Calculated properties

With GGA-PBEsol, we obtain for a nanosheet of Pt2SnS2Te3Se an E_mix (reference: SnPt2S2Se4 and SnPt2S2Te4 sheets of the same type) of 4.222 meV/atom.